Calculated properties

[B2GP-PLYP-D3(BJ)//ωB97X-D3(BJ)] gaseous SiH2(OSiH3), name: dihydrido(siloxo)silicon (remark: not checked against measurements): first vertical ionization energy = 8.23 eV, adiabatic IP = 6.99 eV, EA (vertical) = 0.60 eV, EA_adiab = 1.34 eV, negative-ion vertical detachment energy = 2.16 eV